DFT results

With HSE06, we obtain for Ir substituting for Rh in Mn3Rh2Se8 in C2/m (1 in 4) (remark: not the ground state) a net spin magnetic moment per cell of 22 μB and a highest spin moment of any atom of 4.575 μB. Calculations on the (0001) surface plane of CrSi2-type Ge₂Ta (11.2 Å slab) with r²SCAN yield an E_vac − EF of 4.42 eV. With HSEsol, we obtain for AgBa₂Sr in Pnma, orthorhombic an average DOS within approximately ±0.4 eV of the Fermi level of 1.012 states/eV per atom. Calculations on the neutral Ag vacancy in AgAl₂Co in Fm3̄m, cubic (supercell of 32 atoms) with r²SCAN (remark: doubtful: two programs disagree under PBEsol) yield a net spin magnetic moment per cell of 7.454 μB. Calculations on Ru substituting for Fe (site 1 of 4) in CoFe₉Pt₂ in P4/mmm, tetragonal (1 out of 18) with PBEsol yield an average DOS within approximately ±0.4 eV of the Fermi level of 0.950 states/eV per atom, a spin polarization P close to the Fermi level of -30.71 %, a net spin magnetic moment per cell of 50.86 μB and a highest spin moment of any atom of 2.840 μB. With LDA, we obtain for F₁₂MnTa₂ in P1̄, triclinic a highest spin moment of any atom of 4.569 μB. Calculations on the neutral Ca vacancy in Ca₂Ge₄PdPt₃ in P4̄m2, tetragonal (relative to the pure elements, supercell of 30 atoms) with HSE06 (remark: doubtful: it includes the strain energy of another functional's geometry) yield an E_form of 3.58 eV. Calculations on the neutral Cd vacancy in CdCsHgRbSb₂ in P3m1, trigonal (relative to the pure elements, supercell of 24 atoms) with r²SCAN (remark: doubtful) yield an E_form of 1.71 eV. With HSEsol, we obtain for the (100) surface plane of RuSi₃Sr in I4mm, tetragonal (6.3 Å slab) an E_vac − EF of 3.72 eV. With HSEsol, we obtain for Cl₃LiZn in C2/m, monoclinic a theoretical largest spacing between adjacent energy levels near the Fermi level of 5.782 eV and a theoretical occupied-unoccupied gap of 5.782 eV. Calculations on AgAs₅Ba₈ in I4̄, tetragonal with r2SCAN50 yield a theoretical largest spacing between adjacent energy levels near the Fermi level of 3.708 eV and a theoretical occupied-unoccupied gap of 3.708 eV. With r2SCAN+D4+SOC, we obtain for the (010) surface plane of BaIS in C2/m, monoclinic (12.7 Å slab) (remark: doubtful: it includes the strain energy of another functional's geometry) an E_surf of 0.34 J/m2.